We ran r2SCAN meta-GGA on orthorhombic GeSe2 in No. 43 and found that its K0 is 14 GPa. We ran r2SCAN meta-GGA on Sc4PSe3 in Cmmm and found that its modulus of elasticity in shear is 55 GPa and its elastic modulus is 136 GPa. When Mo3Se4 in P63/m is calculated with r2SCAN+rVV10 (remark: the magnetic order is undecided), the magnetic moment is 0.1 μB/atom. We ran r2SCAN meta-GGA on orthorhombic MgCuAs in No. 62 and found that its ΔHf is -0.4 eV/atom. We ran r2SCAN+rVV10 on orthorhombic Sr2BiFeS5 in No. 62 and found that its atomic volume is 24 Å3/atom. We ran r2SCAN meta-GGA on cubic Ca19In8N7 in No. 225 and found that its K0 is 51 GPa. When monoclinic La2AlGe2 in No. 15 is calculated with r2SCAN+rVV10, the ρ is 6.16 g/cm^3, the energy above the lowest-energy combination of other phases is 55 meV atom⁻¹, the atomization energy per atom is 4.88 eV/atom and the electronic DOS g(EF) is 0.48 per eV per atom. We ran r2SCAN meta-GGA on orthorhombic Zr4PbC2 in No. 63 and found that its K0 is 152 GPa.